{"formula": "Cu2CdSiTeSe3", "sg": "Cm", "xc": "AMSET without the carriers' screening of phonons (r2SCAN's bands fitted to HSE06's, with spin-orbit coupling)", "hole mobility at room temperature (AMSET) [cm2/V·s]": 94, "AMSET power factor S²σ at optimal hole doping at room temperature [μW/(cm K²)]": 11.3, "S (AMSET, p = 10¹⁹ cm⁻³, T = 300 K) [μV/K]": 242, "peak p-type ZT at room temperature with an assumed lattice thermal conductivity": 0.20, "second-best-axis μp at room temperature computed with AMSET [cm2/V·s]": 118, "intrinsic hole–polar-phonon scattering rate at room temperature [per ps]": 35.9}
{"formula": "VCoSi", "sg": "F-43m", "case": "temperature: 300, bands: hse06, carriers: holes, doping: 19", "xc": "AMSET without the carriers' screening of phonons (r2SCAN's bands fitted to HSE06's, with spin-orbit coupling)", "hole mobility at room temperature (AMSET) [cm2/V·s]": 100, "second-best-axis μp at room temperature computed with AMSET [cm2/V·s]": 100, "ratio of POP to total scattering rate for holes in the pristine crystal at room temperature [%]": 84, "intrinsic hole–polar-phonon scattering rate at room temperature [per ps]": 11.5, "hole drift mobility μ computed using AMSET at a carrier density of 10¹⁹ cm⁻³ and 300 K [cm2/V·s]": 69, "electrical conductivity σ computed with AMSET for 10¹⁹ cm⁻³ hole doping at room temperature [S/cm]": 111}
{"formula": "stannite Cu2HgSiTe4", "sg": "I-42m", "xc": "AMSET without the carriers' screening of phonons (r2SCAN's bands fitted to HSE06's, with spin-orbit coupling)", "hole mobility at room temperature (AMSET) [cm2/V·s]": 161, "AMSET power factor S²σ at optimal hole doping at room temperature [μW/(cm K²)]": 15.0, "S (AMSET, p = 10¹⁹ cm⁻³, T = 300 K) [μV/K]": 254, "peak p-type ZT at room temperature with an assumed lattice thermal conductivity": 0.35, "second-best-axis μp at room temperature computed with AMSET [cm2/V·s]": 152, "intrinsic hole–polar-phonon scattering rate at room temperature [per ps]": 25.6}
{"formula": "cinnabar-type mercuric telluride", "case": "temperature: 300, bands: hse06, carriers: holes, doping: 19", "expt.": "HgTe (cubic, F-43m): hole mobility = 350 cm²/(V s) (300 K)", "xc": "AMSET without the carriers' screening of phonons (r2SCAN's bands fitted to HSE06's, with spin-orbit coupling)", "hole mobility at room temperature (AMSET) [cm2/V·s]": 13, "second-best-axis μp at room temperature computed with AMSET [cm2/V·s]": 14, "ratio of POP to total scattering rate for holes in the pristine crystal at room temperature [%]": 94, "intrinsic hole–polar-phonon scattering rate at room temperature [per ps]": 118.2, "hole drift mobility μ computed using AMSET at a carrier density of 10¹⁹ cm⁻³ and 300 K [cm2/V·s]": 13, "electrical conductivity σ computed with AMSET for 10¹⁹ cm⁻³ hole doping at room temperature [S/cm]": 21}
{"formula": "Ag2ScInTe4", "sg": "I-42m", "case": "temperature: 300, bands: hse06, carriers: holes, doping: 19", "xc": "AMSET without the carriers' screening of phonons (r2SCAN's bands fitted to HSE06's, with spin-orbit coupling)", "hole mobility at room temperature (AMSET) [cm2/V·s]": 23, "second-best-axis μp at room temperature computed with AMSET [cm2/V·s]": 31, "ratio of POP to total scattering rate for holes in the pristine crystal at room temperature [%]": 90, "intrinsic hole–polar-phonon scattering rate at room temperature [per ps]": 71.8, "hole drift mobility μ computed using AMSET at a carrier density of 10¹⁹ cm⁻³ and 300 K [cm2/V·s]": 16, "electrical conductivity σ computed with AMSET for 10¹⁹ cm⁻³ hole doping at room temperature [S/cm]": 25}
{"formula": "galena (lead(II) sulfide)", "sg": "Fm-3m", "case": "temperature: 300, bands: hse06, carriers: holes, doping: 19", "expt.": "hole mobility = 0.07 m²/(V s) (300 K, pure)", "xc": "AMSET (r2SCAN's bands fitted to HSE06's, with spin-orbit coupling)", "hole mobility at room temperature (AMSET) [cm2/V·s]": 436, "second-best-axis μp at room temperature computed with AMSET [cm2/V·s]": 436, "ratio of POP to total scattering rate for holes in the pristine crystal at room temperature [%]": 99, "intrinsic hole–polar-phonon scattering rate at room temperature [per ps]": 36.1, "hole drift mobility μ computed using AMSET at a carrier density of 10¹⁹ cm⁻³ and 300 K [cm2/V·s]": 927, "electrical conductivity σ computed with AMSET for 10¹⁹ cm⁻³ hole doping at room temperature [S/cm]": 1484}
{"formula": "Ag2MgSnSe4", "sg": "Pc", "case": "temperature: 300, bands: hse06, carriers: holes, doping: 19", "xc": "AMSET without the carriers' screening of phonons (r2SCAN's bands fitted to HSE06's, with spin-orbit coupling)", "hole mobility at room temperature (AMSET) [cm2/V·s]": 22, "second-best-axis μp at room temperature computed with AMSET [cm2/V·s]": 16, "ratio of POP to total scattering rate for holes in the pristine crystal at room temperature [%]": 93, "intrinsic hole–polar-phonon scattering rate at room temperature [per ps]": 78.5, "hole drift mobility μ computed using AMSET at a carrier density of 10¹⁹ cm⁻³ and 300 K [cm2/V·s]": 15, "electrical conductivity σ computed with AMSET for 10¹⁹ cm⁻³ hole doping at room temperature [S/cm]": 24}
{"formula": "Cu4GeO4", "sg": "I-4m2", "case": "temperature: 300, bands: hse06, carriers: holes, doping: 19", "xc": "AMSET without the carriers' screening of phonons (r2SCAN's bands fitted to HSE06's, with spin-orbit coupling)", "hole mobility at room temperature (AMSET) [cm2/V·s]": 14, "second-best-axis μp at room temperature computed with AMSET [cm2/V·s]": 18, "ratio of POP to total scattering rate for holes in the pristine crystal at room temperature [%]": 93, "intrinsic hole–polar-phonon scattering rate at room temperature [per ps]": 69.3, "hole drift mobility μ computed using AMSET at a carrier density of 10¹⁹ cm⁻³ and 300 K [cm2/V·s]": 7, "electrical conductivity σ computed with AMSET for 10¹⁹ cm⁻³ hole doping at room temperature [S/cm]": 11}
{"formula": "Cs2NaPt3RhTe6", "sg": "R-3m", "case": "temperature: 300, bands: hse06, carriers: holes, doping: 19", "xc": "AMSET without the carriers' screening of phonons (r2SCAN's bands fitted to HSE06's, with spin-orbit coupling)", "hole mobility at room temperature (AMSET) [cm2/V·s]": 46, "second-best-axis μp at room temperature computed with AMSET [cm2/V·s]": 55, "ratio of POP to total scattering rate for holes in the pristine crystal at room temperature [%]": 90, "intrinsic hole–polar-phonon scattering rate at room temperature [per ps]": 54.6, "hole drift mobility μ computed using AMSET at a carrier density of 10¹⁹ cm⁻³ and 300 K [cm2/V·s]": 33, "electrical conductivity σ computed with AMSET for 10¹⁹ cm⁻³ hole doping at room temperature [S/cm]": 52}
{"formula": "SrCaAuSb", "sg": "P4/nmm", "case": "temperature: 300, bands: hse06, carriers: holes, doping: 19", "xc": "AMSET without the carriers' screening of phonons (r2SCAN's bands fitted to HSE06's, with spin-orbit coupling)", "hole mobility at room temperature (AMSET) [cm2/V·s]": 313, "second-best-axis μp at room temperature computed with AMSET [cm2/V·s]": 334, "ratio of POP to total scattering rate for holes in the pristine crystal at room temperature [%]": 88, "intrinsic hole–polar-phonon scattering rate at room temperature [per ps]": 19.1, "hole drift mobility μ computed using AMSET at a carrier density of 10¹⁹ cm⁻³ and 300 K [cm2/V·s]": 241, "electrical conductivity σ computed with AMSET for 10¹⁹ cm⁻³ hole doping at room temperature [S/cm]": 386}
{"formula": "Sc3Au3Sb4", "sg": "I-43d", "case": "temperature: 300, bands: hse06, carriers: holes, doping: 19", "xc": "AMSET without the carriers' screening of phonons (r2SCAN's bands fitted to HSE06's, with spin-orbit coupling)", "hole mobility at room temperature (AMSET) [cm2/V·s]": 45, "second-best-axis μp at room temperature computed with AMSET [cm2/V·s]": 45, "ratio of POP to total scattering rate for holes in the pristine crystal at room temperature [%]": 76, "intrinsic hole–polar-phonon scattering rate at room temperature [per ps]": 23.6, "hole drift mobility μ computed using AMSET at a carrier density of 10¹⁹ cm⁻³ and 300 K [cm2/V·s]": 38, "electrical conductivity σ computed with AMSET for 10¹⁹ cm⁻³ hole doping at room temperature [S/cm]": 60}
{"formula": "Ca4SbBr5", "sg": "C2/m", "xc": "AMSET (r2SCAN's bands fitted to HSE06's, with spin-orbit coupling)", "hole mobility at room temperature (AMSET) [cm2/V·s]": 11, "S (AMSET, p = 10¹⁹ cm⁻³, T = 300 K) [μV/K]": 336, "second-best-axis μp at room temperature computed with AMSET [cm2/V·s]": 2, "intrinsic hole–polar-phonon scattering rate at room temperature [per ps]": 238.9, "ratio of POP to total scattering rate for holes in the pristine crystal at room temperature [%]": 90, "electrical conductivity σ computed with AMSET for 10¹⁹ cm⁻³ hole doping at room temperature [S/cm]": 22}